First-principles data

HSE06 hybrid DFT predicts that an O vacancy with added 2 H near the interface of SiO2 on Si(001) (model 2) (1.4 Å into the amorphous SiO2 from interface 1) (remark: one site in one model; the passivant doesn't stay bonded at the defect) has a net spin moment (charge state +2) of 0.00 μB.
HSE06 hybrid DFT gives an O monovacancy near the interface of HfO2-capped, In-terminated InP(001) (0.3 Å into the amorphous HfO2 from interface 1, the upper cation-terminated (001) face of InP against HfO2, at a site bonded to 1 Hf + 2 In) (remark: one site in one model) a net spin moment (charge state 0) of 0.00 μB and a shortest distance across the vacancy, Hf-In (charge state 0) of 2.86 Å.
HSE06 hybrid DFT gives a near-interface oxygen interstitial in SiO2/4H-SiC(11-20) (1.7 Å into the 4H-SiC from interface 2, bonded to 3 Si at charge +2, bonded to 1 C + 1 Si at charge -2) (remark: one site in one model) a net spin moment (charge state 0) of 0.00 μB, a length of the O atom's shortest bond, to C (charge state 0) of 1.412 Å and an intrinsic atomic orbital (IAO) charge of the O atom (charge state 0) of -0.64 e.
rev-vdW-DF2 on r2SCAN+rVV10 geometries predicts that one O2 molecule on free-standing monolayer 1H-MoS2 with one Mo vacancy (physisorbed) (remark: the molecule can also react with the sheet) has a net spin moment of 2 μB.